When the band of the antisymmetric Si-O stretch of O bonded to two Si (one mode per cell) at the reacting site after the step O-H* + SiMe3(NC4H8) → O-SiMe2(NC4H8)* + CH4 on amorphous SiO2 with a surface OH density of 4.1 nm⁻² (1.5 nm² cell) is calculated with r2SCAN+rVV10 (remark: not checked against measurements; one small patch, and a learned potential made the glass; the product may have lower forms), the IR intensity per cell with the field normal to the surface is 240 km/mol.